Calculated properties

* BiGeSbTe4 (Cm, #8): r²SCAN+rVV10 atomic volume 32.4 Å3/atom
* KIrS2 (P63/mmc): DFT (PBEsol) atomic volume 19.5 Å3/atom